Calculated properties

Compound & Space group & Case & Functional & Surface energy [J/m²] \\
\hline
Co$_2$LaB$_2$ & I4/mmm, no. 139 & (100) slab, thickness t = 7.1 Å & DFT (PBEsol) & 2.44 \\
silver tetrabromomercurate & I$\bar{4}$2m, no. 121 & (101) slab, thickness t = 10.7 Å & DFT (r2SCAN) & 0.11 \\